hexagonal perovskite Ba5Ta4O15(0001) by r2SCAN+rVV10 -> VBM depth below vacuum 5.02 eV
MgHgTeSe (R3m), (11-20) surface by r2SCAN+rVV10 -> VBM depth below vacuum 5.36 eV
copper metaphosphate(110) (C2/c) by r2SCAN -> VBM depth below vacuum 8.68 eV
(C4H4N2)(C2I2) (P-1), (1-10)-oriented surface by r2SCAN+rVV10 -> VBM depth below vacuum 5.69 eV
copper indium telluride(110) (I-42d) by r2SCAN -> VBM depth below vacuum 4.83 eV
KSb2Se4(10-1) (P-1) by r2SCAN+rVV10 -> VBM depth below vacuum 4.35 eV
Cs2Sb4O11(20-1) (C2/m) by r2SCAN -> VBM depth below vacuum 6.03 eV
cubic barium titanate(211) (Pm-3m) by r2SCAN -> VBM depth below vacuum 6.16 eV
AgRhS2(11-20) (R3m) by r2SCAN+rVV10 -> VBM depth below vacuum 5.46 eV
KAlMo2O8 (P-3m1), (0001) surface by r2SCAN -> VBM depth below vacuum 6.75 eV
ordered Ga0.75Al0.25N(010) (Pmn2_1) by r2SCAN -> VBM depth below vacuum 5.91 eV
silicon monotelluride(110) (Pnma) by r2SCAN+rVV10 -> VBM depth below vacuum 5.15 eV
spinel zinc cobaltite(100), without spin polarization by r2SCAN+U -> VBM depth below vacuum 5.25 eV
Mg2VO3(10-12) (P-3m1) by r2SCAN+U -> VBM depth below vacuum 2.24 eV
BiGaSe3(101) (P2_1/m) by r2SCAN+rVV10 -> VBM depth below vacuum 5.71 eV
Y2Ti3O9(010) (Pnma) by r2SCAN -> VBM depth below vacuum 5.77 eV
Li3PaO4 (I4/mmm), (100) surface by r2SCAN -> VBM depth below vacuum 4.41 eV
CrP2O7(001) (P2_1) by r2SCAN -> VBM depth below vacuum 8.93 eV
gadolinium cuprate(103) (I4/mmm) by r2SCAN -> VBM depth below vacuum 5.36 eV
CdZn2S3(010) (Cc) by r2SCAN -> VBM depth below vacuum 6.22 eV
Ca2Ga2O5 (Pbca), (111) surface by r2SCAN -> VBM depth below vacuum 5.84 eV
SrFe2(SeO3)4(112) (P2/m) by r2SCAN+U -> VBM depth below vacuum 7.26 eV
zinc silicate-III(210) (Pnma) by r2SCAN -> VBM depth below vacuum 7.31 eV
CsRb2Ho(PO4)2(0001) (P-3m1) by r2SCAN (remark: 4f levels left out) -> VBM depth below vacuum 5.07 eV